## CaF2 (space group Pmc21)
GGA-PBE results
remark: doubtful: it includes the strain energy of another functional's geometry
total energy relative to the CaF₂-type structure: 184.3 meV per atom

## Pd2Ni2SiGe3 (space group Pm)
r²SCAN+rVV10 results
remark: doubtful: it includes the strain energy of another functional's geometry
formation energy per atom: -0.38 eV per atom